Calculated properties

According to HSE06 ΔSCF on r2SCAN geometries, the O atom (of those within 4 Å) whose 1s level changes most at an O vacancy holding one H (charge -1; with two electrons trapped on metals) in amorphous InGaZnO4 of low density (5.53 g/cm³) (remark: not checked against measurements; a learned potential made the glass; without the cell's charged background, about 0.2 eV higher per unit of positive charge; some sites may ionize in a larger cell; some sites aren't minima in HSE06; some sites include a lasting rearrangement of the glass; most sites are probably less stable than at charge +1) has a mean shift in O 1s core-electron binding energy (ΔCEBE) across 24 sites, measured from the oxygen average in the defect-free film of -0.27 eV, a lowest O 1s core-level shift among 24 sites, relative to the mean O 1s binding energy of the defect-free film of -1.30 eV, an O 1s BE shift vs. the defect-free film's O mean (highest of 24 sites) of 0.94 eV, a ΔEB(O 1s) averaged over the 3 sites with a first coordination shell of 2 In and 1 Ga, measured from the mean O value in the film without defects of -0.39 eV, an O 1s BE shift vs. the defect-free film's O mean (average of the 6 sites with 1 In, 1 Ga, and 1 Zn nearest neighbors) of -0.59 eV and an O 1s BE shift vs. the defect-free film's O mean (average of the 3 sites with 1 In, 1 Ga, and 2 Zn nearest neighbors) of -0.16 eV.

According to transition-state theory on HSE06-D3(BJ)//r2SCAN+rVV10, the reaction Ru(tmm)(CO)3 → Ru(tmm)(CO)2* + CO (Ru(tmm)(CO)3 = tricarbonyl(trimethylenemethane)ruthenium) at a full inhibitor layer of 1,3-dimethylimidazol-2-ylidene (bound by IMe + H* → C5H9N2*; 0.7 per nm²) on methylated amorphous SiO2 with 2.8 Si-CH3/nm² and 1.4 OH/nm² (model of SiOCH) (1.45 nm² cell, gas at 10 Pa) (remark: not checked against measurements; an unconfirmed saddle; one patch of a glass that a learned potential made; the slab may have a lower form; with estimated vibrations) has a log10 of the net rate per site in s⁻¹ at 150 °C, ignoring competing reactions of -14.7, a log10 of the net rate per site in s⁻¹ at 250 °C, ignoring competing reactions of -12.0 and a log10 of the net rate per site in s⁻¹ at 350 °C, ignoring competing reactions of -10.2.

At the r2SCAN-D4//PBE0-D3(BJ) level, the gas-phase reaction FeCp(SiH3)(CO)2 → FeCp(CO)2 + SiH3 (remark: not checked against measurements) shows a bond-breaking enthalpy at 298 K of 246.4 kJ mol⁻¹.

According to rev-vdW-DF2, Magnéli phase O13Ti7 (remark: has imaginary modes; open d shells are described poorly without a U) has a maximum phonon frequency without LO-TO splitting of 666 cm⁻¹, a zero-point vibrational energy of 0.065 eV atom⁻¹ and a S_vib at 298 K per mole of formula units of 357.9 J/(mol K).

At the B2GP-PLYP-D3(BJ)//ωB97X-D3(BJ) level, the dissociation of an isolated SiFCl2Br molecule into SiFCl2 and Br⁻ upon capture of a free electron (remark: not checked against measurements) shows an Eth (thermochemical, 0 K) of 0.75 eV.

According to r2SCAN ΔSCF on r2SCAN+rVV10 geometries, a Si atom (in C3H9Si; bonded to 3 C, and to O of the surface) of reacted SiMe3Cl (split into C3H9Si (on O) and Cl (with no bond to the surface)) on am-Al2O3 with a surface OH concentration of 7.2 per nm² (coverage 0.90 per nm²) (remark: not checked against measurements; one small patch, and a learned potential made the glass; the surface is metastable, as it has a lower form; other products may be lower) has a Si 2p3/2 core-level shift with respect to Si bound to 3 C and Cl in gaseous trimethylchlorosilane of -1.24 eV, an initial-state part of the Si 2p3/2 shift (relative to Si bonded to 3 C and Cl in gaseous SiMe3Cl) of -0.64 eV and a final-state (screening) part of the Si 2p3/2 shift (relative to Si bonded to 3 C and Cl in gaseous SiMe3Cl) of -0.60 eV.

According to rev-vdW-DF2, the reaction cyclo[C(CH2CH3)(Si)CHCHCHCH]* → (EtCp)* + Si* on Ni/Si-terminated NiSi(010) (axes b < a < c) has a transition-state C–Si bond length for the bond being broken of 2.71 angstrom, a ν_imag of the transition state (magnitude, slab frozen) of 195 cm⁻¹, a Bader charge on the adsorbate in the transition state (net) of -0.90 e and a ZPE correction to the forward barrier of -0.05 eV.

According to rev-vdW-DF2, CH3 adsorbed on Al-terminated Al3Ti(110) has a ΔE_ZPE,ads of 0.13 eV, a net Bader charge of the adsorbate of -0.71 e, a ΔΦ (after minus before adsorption) at one adsorbate per 1.4 nm² of 0.11 eV and a maximum harmonic vibrational wavenumber of the adsorbate of 3008 cm⁻¹.

At the r2SCAN with semicore states level, a Ga atom (bonded to 4 O at 1.83 to 1.89 Å) in amorphous oxide with a metal composition of In:Ga:Zn = 1:2:1 (defect-free, quenched sample 3) (remark: such values missed their lab check; a learned potential made the glass) shows a gallium-71 quadrupolar coupling C_Q of 20.9 MHz.

At the scalar-relativistic ωB97M-V level, an isolated pair of neutral H and Ba atoms (lowest electronic state found, spin-unrestricted) (remark: unlike r2SCAN's) shows a net number of unpaired spins at a separation of 0.05 Å of 1 and a net number of unpaired spins at a separation of 0.07 Å of 1.

According to LAK + Boltzmann transport with a constant mean free path, TaNiGe (tantalum nickel germanide) (Pnma, #62) (r2SCAN structure, axes b < a < c) (remark: the same calculation in r2SCAN missed its lab check; a component's sign depends on the scattering that is assumed) has an ordinary RH at 295 K (H ∥ a, low-field limit, negative if electron-like) of 3.38 ×10⁻¹⁰ m³/C, a 295 K ordinary Hall coeff. (low field, B along b, − for electrons, + for holes) of 2.67 ×10⁻¹⁰ m³/C, an ordinary Hall resistivity per unit field ρH/B at 295 K for weak B along c (negative for electron-like conduction) of 0.917 ×10⁻¹⁰ m³/C and a directionally averaged low-field Hall coefficient R0 at T = 295 K of 2.32 ×10⁻¹⁰ m³/C.

According to ωB97M-V/C-PCM//B3LYP-D4, F⁻-induced Si–N bond scission in Si(OH)3-NH2 (a cluster representing silicon nitride) in water (1 further explicit water, etchant at 1 mol/L, associative path) (remark: this method missed its lab check; with so few waters the separated reactants lie too high, so the etchant seems too reactive; ωB97M-V's Si-N barriers are far below those from measured etch rates) has a ΔG‡(25 °C, largest rise from reactants or any earlier minimum) of 31.6 kJ mol⁻¹ and a decadic logarithm of the Eyring–Polanyi rate per bond in s⁻¹ at 25 °C with etchant at 1 mol dm⁻³ of 7.3.